First-principles data

r2SCAN+U+rVV10 predicts that triclinic V₃TeBr₄Cl₃ (P1) has a magnetic moment of 0.55 μB/atom.
HSE06 with spin–orbit coupling predicts that electron transport in tetragonal NaZnAs (P4/nmm) has a thermoelectric power (TEP) at 300 K with doping of 1e+18 per cubic centimetre of -210 μV K⁻¹, a thermoelectric power (TEP) at 300 K with doping of 1e+19 per cubic centimetre of -97 μV K⁻¹ and a thermoelectric power (TEP) at 300 K with doping of 1e+20 per cubic centimetre of -66 μV K⁻¹.
r2SCAN with spin–orbit coupling gives tetragonal CrSnF₄ (I4₁md) an orbital moment per Cr atom (M ∥ a) of -0.016 μB.
r2SCAN+U gives monoclinic Sr₂Co(BO₃)₂ (C2/m) (300 K) a percent of heat-carrying phonon scattering due to four-phonon processes of 7 and a wave-like tunneling share of κL in percent of 10.
r2SCAN with HSE06 band edges predicts that a Mg_Sc center in cubic YSc₃O₆ (Ia3̄) (in the growth limit that most favours this defect) has a formation energy ΔEf with the Fermi level at the center of the bandgap of 0.12 eV.
r2SCAN predicts that monoclinic Sc₈RuIr₂ (C2/m) has a magnitude of the Ir quadrupole coupling constant of 451 MHz and a frequency of the uppermost Ir NQR line of 250 MHz.
r2SCAN gives monoclinic BiAl(BO₃)₂ (C2) (300 K) a frequency ω at which the normalized cumulative κL reaches 90% of 237 cm^-1.
r2SCAN gives Ir-193 Moessbauer spectrometry of hexagonal barium iridium trioxide (P6₃/mmc) an electric quadrupole splitting at the iridium nucleus of 3.98 mm/s, a Vzz at the Ir nucleus of 25.8 ×10²¹ V/m² and an Ir quadrupolar asymmetry parameter ηQ of 0.00.
r2SCAN predicts that orthorhombic TaFeRuPt (Pmmm) has a Vzz at the Ta nucleus of -1.68 ×10²¹ V/m², a Ta quadrupolar asymmetry parameter ηQ of 0.34, a magnitude of the Ta quadrupole coupling constant of 129 MHz and a frequency of the uppermost Ta NQR line of 27.2 MHz.
r2SCAN with spin–orbit coupling gives hole carriers in tetragonal Y₂Zr₈O₁₉ (P4̄m2) (remark: The holes are so heavy that they may hop rather than move in bands, which the calculation assumes) a peak thermoelectric power factor per relaxation time at 300 K of 3.6 ×10¹⁰ W/(m K² s), a peak thermoelectric power factor per relaxation time at 600 K of 9.3 ×10¹⁰ W/(m K² s) and a peak thermoelectric power factor per relaxation time at 900 K of 16 ×10¹⁰ W/(m K² s).
r2SCAN with HSE06 band edges gives a S_O center in triclinic tungstia (P1̄) (lattice site 2i, frac. coords [0.22, 0.03, 1.01]) a no. of unpaired electrons for defect charge +3 of 1, a no. of unpaired electrons for defect charge +2 of 0.00 and a no. of unpaired electrons for defect charge 0 of 0.00.
r2SCAN gives monoclinic Mg₂MnTcN₄ (P2) a conduction-band effective mass along b of 0.94 mₑ, an electron effective mass perpendicular to the bc plane of 1.0 mₑ and an electron effective mass along the c axis of 5.4 mₑ.
r2SCAN with spin–orbit coupling gives C12H2AgBr2N4 (P-1) (remark: The undoped crystal's own electrons and holes change the coefficient by 10 μV/K or more up to 10¹⁸ per cm³ at 300 K, up to 10²⁰ at 600 K and up to 10²⁰ at 900 K, and the second set's often at heavier doping and lower temperature too. Those values hang on the gap, and on giving electrons and holes the same relaxation time. r2SCAN usually makes a gap too narrow. HSE06 gives these bands a gap of 0.55 eV) an intrinsic S at 300 K of 10 μV K⁻¹.
r2SCAN with spin–orbit coupling predicts that monoclinic TiNi₂Pd₆ (C2/m) has a magnetocrystalline anisotropy constant of 0.033 MJ/m³ and a magnetocrystalline anisotropy energy of 0.013 meV per magnetic atom.
r2SCAN+rVV10 shifted to the HSE06 gap predicts that SrGeS2 (C2/m) has a refractive index at a wavelength of 589 nm of 1.88.
HSE06 with spin–orbit coupling gives tetragonal KAuSe₂ (P4/mbm) a S (undoped, τ ∝ 1/DOS, 900 K) of -240 μV K⁻¹.
r2SCAN with spin–orbit coupling predicts that Fe8Co2Rh (C2/m) has a magnetocrystalline anisotropy constant of 0.019 MJ/m³ and a magnetocrystalline anisotropy energy of 0.0015 meV per magnetic atom.
r2SCAN predicts that monoclinic ordered La₂Sn₀.₅Si₀.₅ (P2₁/m) has a Vzz at the Sn nucleus of 5.01 ×10²¹ V/m², a Sn quadrupolar asymmetry parameter ηQ of 0.78, a Vzz at the Si nucleus of 1.95 ×10²¹ V/m² and a Si quadrupolar asymmetry parameter ηQ of 0.76.
r2SCAN with spin–orbit coupling gives CoNiRhIr (R3m) an orbital moment per Rh atom (M ∥ a) of 0.035 μB and an orbital moment per Ir atom (M ∥ a) of 0.040 μB.
r2SCAN gives monoclinic Co₃Ni₂Ir₂ (C2/m) a Vzz at the Ir nucleus of -6.74 ×10²¹ V/m² and an Ir quadrupolar asymmetry parameter ηQ of 0.87.
r2SCAN gives Ir-193 Moessbauer spectrometry of monoclinic Mg₃IrIn (P2₁/m) an electric quadrupole splitting at the iridium nucleus of -1.05 mm/s, a Vzz at the Ir nucleus of -6.80 ×10²¹ V/m² and an Ir quadrupolar asymmetry parameter ηQ of 0.03.
r2SCAN+U shifted to the HSE06 gap predicts that Ra2CeReO6 (Fm-3m) has a linear absorption coefficient (direct transitions, 589 nm) of 32 per μm and an ideal PCE at 0.5 μm absorber thickness (direct transitions only) of 27.4 %.
r2SCAN+rVV10 gives orthorhombic Sn₃Te₂Se (Immm) a Se quadrupolar asymmetry parameter ηQ of 0.34.
r2SCAN with spin–orbit coupling gives HfNbNi2Si4 (P4mm) a m_orb(Hf) for M ∥ c of 0.001 μB, a m_orb(Nb) for M ∥ c of 0.009 μB and an orbital moment per Hf atom (M ∥ a) of -0.013 μB.